{"formula": "amorphous Si0.75P0.11Mg0.08K0.06O1.885", "xc": "r2SCAN+rVV10", "remark": "a learned potential made the glass", "mean Born charge (K) [e]": 1.19, "mean Born charge (Mg) [e]": 1.98, "mean Born charge (O) [e]": -1.59, "mean Born charge (P) [e]": 3.37, "mean Born charge (Si) [e]": 3.18}
{"formula": "amorphous H-B-N-C (20 at.% B, 18 at.% N and 12 at.% C, balance H, 2.376 g/cm3)", "xc": "r2SCAN+rVV10", "remark": "a learned potential made the glass; the glass is under strong stress", "mean Born charge (B) [e]": 1.55, "mean Born charge (C) [e]": -0.48, "mean Born charge (H) [e]": 0.11, "mean Born charge (N) [e]": -1.70}
{"formula": "amorphous Hf0.75Ti0.16Sr0.09O1.91", "xc": "r2SCAN+rVV10", "remark": "a learned potential made the glass", "mean Born charge (Hf) [e]": 4.99, "mean Born charge (O) [e]": -2.47, "mean Born charge (Sr) [e]": 2.71, "mean Born charge (Ti) [e]": 4.54}
{"formula": "amorphous Ta0.41Hf0.27Zr0.27Al0.05O2.18", "xc": "r2SCAN+rVV10", "remark": "a learned potential made the glass", "mean Born charge (Al) [e]": 3.28, "mean Born charge (Hf) [e]": 5.21, "mean Born charge (O) [e]": -2.49, "mean Born charge (Ta) [e]": 5.95, "mean Born charge (Zr) [e]": 5.28}
{"formula": "amorphous Sn0.46In0.27Al0.16Zn0.11O1.675", "xc": "r2SCAN+rVV10", "remark": "a learned potential made the glass", "mean Born charge (Al) [e]": 2.95, "mean Born charge (In) [e]": 3.30, "mean Born charge (O) [e]": -2.07, "mean Born charge (Sn) [e]": 4.06, "mean Born charge (Zn) [e]": 2.17}
{"formula": "amorphous Al0.62Y0.15Zr0.13La0.1O1.565", "xc": "r2SCAN+rVV10", "remark": "a learned potential made the glass", "mean Born charge (Al) [e]": 2.74, "mean Born charge (La) [e]": 4.02, "mean Born charge (O) [e]": -2.07, "mean Born charge (Y) [e]": 3.64, "mean Born charge (Zr) [e]": 4.60}
{"formula": "amorphous Ge22S65Se13", "xc": "r2SCAN+rVV10", "remark": "a learned potential made the glass", "mean Born charge (Ge) [e]": 2.42, "mean Born charge (S) [e]": -0.74, "mean Born charge (Se) [e]": -0.37}
{"formula": "amorphous Nb0.51Ta0.49O2.5", "xc": "r2SCAN+rVV10", "remark": "a learned potential made the glass", "mean Born charge (Nb) [e]": 6.24, "mean Born charge (O) [e]": -2.51, "mean Born charge (Ta) [e]": 6.30}
{"formula": "amorphous Hf0.52Zr0.31Si0.17O2", "xc": "r2SCAN+rVV10", "remark": "a learned potential made the glass", "mean Born charge (Hf) [e]": 4.96, "mean Born charge (O) [e]": -2.37, "mean Born charge (Si) [e]": 3.60, "mean Born charge (Zr) [e]": 5.05}
{"formula": "amorphous SiAlBOxNy (Si:Al:B = 61:27:12, O:N = 86:14)", "xc": "r2SCAN+rVV10", "remark": "a learned potential made the glass", "mean Born charge (Al) [e]": 2.68, "mean Born charge (B) [e]": 2.10, "mean Born charge (N) [e]": -1.95, "mean Born charge (O) [e]": -1.69, "mean Born charge (Si) [e]": 3.18}
{"formula": "amorphous Al49Y24Hf18Zr9 oxide", "xc": "r2SCAN+rVV10", "remark": "a learned potential made the glass", "mean Born charge (Al) [e]": 2.81, "mean Born charge (Hf) [e]": 4.55, "mean Born charge (O) [e]": -2.16, "mean Born charge (Y) [e]": 3.77, "mean Born charge (Zr) [e]": 4.70}
{"formula": "amorphous Zr0.36Hf0.26La0.26Mg0.12O1.75", "xc": "r2SCAN+rVV10", "remark": "a learned potential made the glass", "mean Born charge (Hf) [e]": 4.84, "mean Born charge (La) [e]": 4.24, "mean Born charge (Mg) [e]": 2.13, "mean Born charge (O) [e]": -2.51, "mean Born charge (Zr) [e]": 4.94}
{"formula": "a-SiO2-B2O3-P2O5 (19.1 mol% B2O3 and 12.5 mol% P2O5, balance SiO2)", "xc": "r2SCAN+rVV10", "remark": "a learned potential made the glass", "mean Born charge (B) [e]": 2.32, "mean Born charge (O) [e]": -1.57, "mean Born charge (P) [e]": 3.43, "mean Born charge (Si) [e]": 3.27}
{"formula": "amorphous Si60H40 at 2.170 g/cm³", "xc": "r2SCAN+rVV10", "remark": "a learned potential made the glass", "mean Born charge (H) [e]": -0.62, "mean Born charge (Si) [e]": 0.41}
{"formula": "amorphous As0.08Sb0.18Te0.47Se0.27", "xc": "r2SCAN+rVV10", "remark": "a learned potential made the glass", "mean Born charge (As) [e]": 1.77, "mean Born charge (Sb) [e]": 3.28, "mean Born charge (Se) [e]": -2.01, "mean Born charge (Te) [e]": -0.42}
{"formula": "amorphous Si64Sr29Al7 oxide", "xc": "r2SCAN+rVV10", "remark": "a learned potential made the glass", "mean Born charge (Al) [e]": 2.69, "mean Born charge (O) [e]": -1.71, "mean Born charge (Si) [e]": 3.09, "mean Born charge (Sr) [e]": 2.42}
{"formula": "amorphous In0.68Sn0.23Si0.09O1.66", "xc": "r2SCAN+rVV10", "remark": "a learned potential made the glass", "mean Born charge (In) [e]": 3.29, "mean Born charge (O) [e]": -2.09, "mean Born charge (Si) [e]": 3.31, "mean Born charge (Sn) [e]": 4.01}
{"formula": "amorphous Ge–Se (20 at.% Ge and 80 at.% Se)", "xc": "r2SCAN+rVV10", "remark": "a learned potential made the glass", "mean Born charge (Ge) [e]": 2.34, "mean Born charge (Se) [e]": -0.58}
{"formula": "amorphous Zr0.6La0.4O1.8", "xc": "r2SCAN+rVV10", "remark": "a learned potential made the glass", "mean Born charge (La) [e]": 4.24, "mean Born charge (O) [e]": -2.62, "mean Born charge (Zr) [e]": 5.02}
{"formula": "amorphous In0.5Si0.3Zn0.2O1.55", "xc": "r2SCAN+rVV10", "remark": "a learned potential made the glass", "mean Born charge (In) [e]": 3.21, "mean Born charge (O) [e]": -1.93, "mean Born charge (Si) [e]": 3.22, "mean Born charge (Zn) [e]": 2.11}
{"formula": "amorphous Hf0.71Al0.29O1.855", "xc": "r2SCAN+rVV10", "remark": "a learned potential made the glass", "mean Born charge (Al) [e]": 3.01, "mean Born charge (Hf) [e]": 4.88, "mean Born charge (O) [e]": -2.34}
{"formula": "amorphous Ge0.05As0.36Se0.59", "xc": "r2SCAN+rVV10", "remark": "a learned potential made the glass", "mean Born charge (As) [e]": 1.56, "mean Born charge (Ge) [e]": 2.47, "mean Born charge (Se) [e]": -1.17}
{"formula": "amorphous SiCaAlOxNy (Si:Ca:Al = 65:24:11, O:N = 63:37)", "xc": "r2SCAN+rVV10", "remark": "a learned potential made the glass", "mean Born charge (Al) [e]": 2.78, "mean Born charge (Ca) [e]": 2.42, "mean Born charge (N) [e]": -2.22, "mean Born charge (O) [e]": -1.91, "mean Born charge (Si) [e]": 3.13}
{"formula": "amorphous Ge25Te40Se35", "xc": "r2SCAN+rVV10", "remark": "a learned potential made the glass", "mean Born charge (Ge) [e]": 2.36, "mean Born charge (Se) [e]": -1.44, "mean Born charge (Te) [e]": -0.19}